DFT results

## Bi1.25Gd0.75Sn2O7 [Fd-3m], random substitutional alloy
r²SCAN results
remark: The cell didn't keep the structure that is given, since the atoms of one kind of site moved 0.27 Å together, so its values are those of a distorted form
volume: 13.6 Å³/atom

## monoclinic silver tetrachloroaurate (AgAuCl4) [C2/c], Ag vacancy
r²SCAN+rVV10 with HSE06 band edges results
remark: further charges may be stable
transition level above valence band (0/-1): 0.87 eV
transition level below conduction band (0/-1): 0.91 eV

## Zn0.375Mg0.625GeP2 [I-42d], random alloy
HSE06 results
gaps to the conduction edge at other points (zone-boundary point k = (0.5, 0.5, 0)): 2.26 eV

## C15 LaMg2 [Fd-3m], (100) surface, ending in half a plane of Mg over La
r²SCAN results
tensile surface stress averaged over directions: 0.5 N/m

## Cu2O [Pn-3m], Na on Cu's site next to a vacancy of Cu
r²SCAN results
binding energy (positive if they attract) (Na_Cu(0) + v_Cu(-1) → Na_Cu–v_Cu(-1)): 0.91 eV

## beta-magnesium molybdate, F at the O position, Wyckoff position 8j (0.14, 0.36, 0.61)
HSE06 results
transition level above valence band (+1/0): 3.42 eV
transition level below conduction band (+1/0): 1.78 eV

## orthorhombic Pt3S8Ta2 [Pbam]
r²SCAN results
energy above hull: 0.0 meV/atom
cohesive energy: 5.23 eV/atom
density: 7.44 g/cm³
formation energy with spin-orbit coupling: -0.866 eV/atom

## (10-10)-oriented trigonal F6NiPdZn surface [P-31c], a half layer of Pd2F4 termination above ZnNiF4, from the bulk band edges
r²SCAN+U results
electron affinity: 5.66 eV